DFT results

Cu(dmap)2 + CH3 → Cu(CH3N(CH3)CHCH(CH3)O)(dmap) + CH4 (gas-phase abstraction), dmap: 1-dimethylamino-2-propoxide by PW6B95-D3(BJ)//ωB97X-D3(BJ) (remark: the same calculation in ωB97M-V missed its lab check on transition metals' reaction enthalpies) → molar reaction enthalpy Δ_rH at T = 298 K -97.2 kJ mol⁻¹
abstraction reaction O + Sc(N(CH3)2)3 → Sc(CH3NCH2)(N(CH3)2)2 + OH (gas phase) by r2SCAN-D4//ωB97X-D3(BJ) (remark: the same calculation in ωB97M-V missed its lab check on transition metals' reaction enthalpies) → molar reaction enthalpy Δ_rH at T = 298 K -111.7 kJ mol⁻¹
gas-phase reaction Hf(CH3O)(MeCp)2(CH3) + cyclo[CH2SiH2CH2SiH2] → Hf(CH2SiH2CH2SiH2OCH3)(MeCp)2(CH3), second reactant: a molecular model of a carbosilane ring of two Si; surface modeled: a low-k organosilicate by ωB97M-V//ωB97X-D3(BJ) (remark: not checked against measurements) → molar reaction enthalpy Δ_rH at T = 298 K -49.7 kJ mol⁻¹, reaction free energy ΔG at 100 °C and 1 bar 20.7 kJ mol⁻¹, reaction free energy ΔG at 200 °C and 1 bar 40.3 kJ mol⁻¹, reaction free energy ΔG at 300 °C and 1 bar 59.9 kJ mol⁻¹, reaction free energy ΔG at 400 °C and 1 bar 79.5 kJ mol⁻¹
gas-phase protolysis Pt(CH3)(NH2)(cod) + NH3 → Pt(NH2)2(cod) + CH4, cod: 1,5-cyclooctadiene by PW6B95-D3(BJ)//ωB97X-D3(BJ) (remark: the same calculation in ωB97M-V missed its lab check on transition metals' reaction enthalpies) → molar reaction enthalpy Δ_rH at T = 298 K -2.7 kJ mol⁻¹
the gas-phase protolysis CrO2Cl2 + CH3OH → CrO2(CH3O)Cl + HCl by PW6B95-D3(BJ)//ωB97X-D3(BJ) (remark: the same calculation in ωB97M-V missed its lab check on transition metals' reaction enthalpies) → molar reaction enthalpy Δ_rH at T = 298 K -4.5 kJ mol⁻¹
gas-phase abstraction Rh(EtCp)(chd) + F → Rh(cyclo[C(CHCH3)CHCHCHCH])(chd) + HF, chd: 1,3-cyclohexadiene by PW6B95-D3(BJ)//ωB97X-D3(BJ) (remark: the same calculation in ωB97M-V missed its lab check on transition metals' reaction enthalpies) → molar reaction enthalpy Δ_rH at T = 298 K -196.6 kJ mol⁻¹
the gas-phase ligand exchange ZrH3Cl + SiH4 → ZrH4 + SiH3Cl by PBE0-D3(BJ)//ωB97X-D3(BJ) (remark: not checked against measurements) → molar reaction enthalpy Δ_rH at T = 298 K 138.2 kJ mol⁻¹
the gas-phase protolysis NbF5 + CH3C(O)OH → Nb(CH3C(O)O)F4 + HF by ωB97M-V//ωB97X-D3(BJ) (remark: this method missed its lab check on transition metals' reaction enthalpies) → molar reaction enthalpy Δ_rH at T = 298 K -6.4 kJ mol⁻¹, reaction free energy ΔG at 100 °C and 1 bar 3.3 kJ mol⁻¹, reaction free energy ΔG at 200 °C and 1 bar 6.0 kJ mol⁻¹, reaction free energy ΔG at 300 °C and 1 bar 8.6 kJ mol⁻¹, reaction free energy ΔG at 400 °C and 1 bar 11.0 kJ mol⁻¹